DFT results

Sn3Pb3C4Ge2 (Pmm2), -3% [100] uniaxial strain, lateral dimensions fixed; r²SCAN (remark: doubtful); E(ε) − E(0) 9.700 meV atom⁻¹
Fe7Al (I4/mmm), +2.4% (001) biaxial strain; LDA; E(ε) − E(0) 9.396 meV atom⁻¹; average in-plane stress (tensile positive) 5.702 GPa